DFT-r2SCAN run on a-InGaZnO (In:Ga:Zn = 2:2:1), O atom (bonded to 4 In; 3.74 Å from the defect) at interstitial H (charge +1; as a hydroxyl; nearest metals Zn at 2.5 Å, Zn at 2.6 Å, Ga at 2.7 Å, In at 2.7 Å and In at 2.9 Å) (remark: such values missed their lab check; a learned potential made the glass) finished: electric quadrupole coupling constant C_Q of the O-17 nucleus = -2.06 MHz, quadrupolar asymmetry parameter η_Q = 0.84
HSE06 on r2SCAN geometries run on amorphous InGaZnO4 (cooled at 270 K/ps), O atom (bonded to 1 Ga and 2 Zn; 2.51 Å from the defect) at an O vacancy (charge +2; the missing O was bonded to 1 In, 1 Ga and 1 Zn; nearest metals In at 1.9 Å, Zn at 2.0 Å, Ga at 2.5 Å, Ga at 3.1 Å and Ga at 3.3 Å) (remark: such values missed their lab check; a learned potential made the glass) finished: electric quadrupole coupling constant C_Q of the O-17 nucleus = 4.70 MHz
DFT-r2SCAN run on amorphous In-Zn oxide (In:Zn = 5:1), O atom (bonded to 3 In and 1 Zn at 1.96 to 2.42 Å), defect-free, quenched sample 1 (remark: such values missed their lab check; a learned potential made the glass) finished: electric quadrupole coupling constant C_Q of the O-17 nucleus = 3.09 MHz, quadrupolar asymmetry parameter η_Q = 0.74
DFT-r2SCAN run on a-InGaZnO (In:Ga:Zn = 4:2:3), O atom (bonded to 1 In and 2 Ga; 3.81 Å from the defect) at an O vacancy holding one H (charge -1; as H on metal; the missing O was bonded to 3 In; nearest metals In at 1.7 Å, In at 2.1 Å, In at 2.3 Å, Ga at 3.0 Å and Zn at 3.1 Å) (remark: such values missed their lab check; a learned potential made the glass; it may ionize in a larger cell; metals trap two of the electrons, and in HSE06 such forms are almost never as stable as charge +1) finished: electric quadrupole coupling constant C_Q of the O-17 nucleus = 5.09 MHz, quadrupolar asymmetry parameter η_Q = 0.37
DFT-r2SCAN run on amorphous Ga₂O₃ (a-Ga₂O₃), O atom (bonded to 4 Ga at 1.82 to 2.28 Å), defect-free, melt-quenched sample 2 (remark: such values missed their lab check; a learned potential made the glass) finished: electric quadrupole coupling constant C_Q of the O-17 nucleus = 2.59 MHz, quadrupolar asymmetry parameter η_Q = 0.85
HSE06 on r2SCAN geometries run on a-InGaZnO (In:Ga:Zn = 1:1:4), O atom (bonded to 1 Ga and 3 Zn; 3.90 Å from the defect) at an O vacancy holding one H (charge +1; as H on metal; the missing O was bonded to 4 Zn; nearest metals Zn at 2.0 Å, Zn at 2.0 Å, Zn at 2.0 Å, Zn at 3.0 Å and Zn at 3.4 Å) (remark: such values missed their lab check; a learned potential made the glass) finished: electric quadrupole coupling constant C_Q of the O-17 nucleus = -2.79 MHz
HSE06 on r2SCAN geometries run on a-InGaZnO (In:Ga:Zn = 1:1:2), O atom (bonded to 2 In and 1 Ga at 1.85 to 2.15 Å), defect-free, melt-quenched sample 2 (remark: such values missed their lab check; a learned potential made the glass) finished: electric quadrupole coupling constant C_Q of the O-17 nucleus = 4.62 MHz
HSE06 on r2SCAN geometries run on amorphous In-Ga-Zn oxide (In:Ga:Zn = 1:4:1), O atom (bonded to 3 Ga; 1.70 Å from the defect) at interstitial H (charge -1; as a hydroxyl; nearest metals Ga at 2.4 Å, In at 2.4 Å, Ga at 2.6 Å, Ga at 2.7 Å and Ga at 3.3 Å) (remark: such values missed their lab check; a learned potential made the glass; metals trap two of the electrons, and in HSE06 such forms are almost never as stable as charge +1; includes a lasting rearrangement of the glass; the sign means little, as η is near 1) finished: electric quadrupole coupling constant C_Q of the O-17 nucleus = 2.48 MHz
LAK on r2SCAN geometries run on a-InGaZnO (In:Ga:Zn = 3:1:2), O atom (bonded to 3 In; to 4 In without the defect; 3.44 Å from the defect) at interstitial H (charge -1; as a hydroxyl; nearest metals Zn at 2.5 Å, Ga at 2.6 Å, Zn at 2.6 Å, Zn at 2.6 Å and In at 2.7 Å) (remark: such values missed their lab check; a learned potential made the glass; it may ionize in a larger cell; metals trap two of the electrons, and in HSE06 such forms are almost never as stable as charge +1; includes a lasting rearrangement of the glass; the sign means little, as η is near 1) finished: electric quadrupole coupling constant C_Q of the O-17 nucleus = -3.11 MHz
LAK on r2SCAN geometries run on a-InGaZnO (In:Ga:Zn = 2:1:1), O atom (bonded to 1 In, 1 Ga and 1 Zn; 2.93 Å from the defect) at interstitial H (charge -1; as H on metal; nearest metals Ga at 1.8 Å, In at 2.0 Å, Zn at 2.5 Å, In at 3.1 Å and Ga at 3.2 Å) (remark: such values missed their lab check; a learned potential made the glass; usually not the lowest form at this charge; the sign means little, as η is near 1) finished: electric quadrupole coupling constant C_Q of the O-17 nucleus = 4.00 MHz
r2SCAN with semicore states run on amorphous In-Zn oxide (In:Zn = 1:5), O atom (bonded to 1 In and 3 Zn at 1.97 to 2.17 Å), defect-free, quenched sample 2 (remark: such values missed their lab check; a learned potential made the glass; the sign means little, as η is near 1) finished: electric quadrupole coupling constant C_Q of the O-17 nucleus = -3.63 MHz
DFT-r2SCAN run on a-In-Ga-O (cation ratio In:Ga = 3:1), O atom (bonded to 3 In at 2.09 to 2.21 Å), defect-free, melt-quenched sample 3 (remark: such values missed their lab check; a learned potential made the glass) finished: electric quadrupole coupling constant C_Q of the O-17 nucleus = 4.83 MHz, quadrupolar asymmetry parameter η_Q = 0.72
LAK on r2SCAN geometries run on amorphous In-Ga-Zn oxide (In:Ga:Zn = 1:3:6), O atom (bonded to 1 In and 3 Zn; 3.41 Å from the defect) at an O vacancy (charge 0; the missing O was bonded to 2 In, 1 Ga and 1 Zn; nearest metals Zn at 1.8 Å, In at 1.8 Å, Ga at 2.3 Å, In at 2.6 Å and Zn at 3.3 Å) (remark: such values missed their lab check; a learned potential made the glass; it may ionize in a larger cell) finished: electric quadrupole coupling constant C_Q of the O-17 nucleus = -2.30 MHz
DFT-r2SCAN run on a-InGaZnO (In:Ga:Zn = 2:3:1), O atom (bonded to 3 Ga; 3.57 Å from the defect) at an O vacancy holding one H (charge -1; as H on metal; the missing O was bonded to 2 In and 1 Ga; nearest metals Ga at 1.8 Å, In at 2.2 Å, In at 2.2 Å, Ga at 3.4 Å and In at 3.5 Å) (remark: such values missed their lab check; a learned potential made the glass; it may ionize in a larger cell; metals trap two of the electrons, and in HSE06 such forms are almost never as stable as charge +1; includes a lasting rearrangement of the glass) finished: electric quadrupole coupling constant C_Q of the O-17 nucleus = 5.49 MHz, quadrupolar asymmetry parameter η_Q = 0.28
HSE06 on r2SCAN geometries run on a-In-Zn-O (cation ratio In:Zn = 1:3), O atom (bonded to 1 In and 3 Zn at 1.89 to 2.14 Å), defect-free, melt-quenched sample 1 (remark: such values missed their lab check; a learned potential made the glass) finished: electric quadrupole coupling constant C_Q of the O-17 nucleus = 1.96 MHz
DFT-r2SCAN run on a-InGaZnO (In:Ga:Zn = 1:2:1), O atom (bonded to 1 In, 1 Ga and 1 Zn; 3.81 Å from the defect) at an O vacancy holding one H (charge +1; as H on metal; the missing O was bonded to 1 In and 2 Ga; nearest metals Ga at 1.8 Å, In at 1.9 Å, Ga at 2.2 Å, Ga at 3.6 Å and Ga at 3.7 Å) (remark: such values missed their lab check; a learned potential made the glass; includes a lasting rearrangement of the glass) finished: electric quadrupole coupling constant C_Q of the O-17 nucleus = 5.62 MHz, quadrupolar asymmetry parameter η_Q = 0.24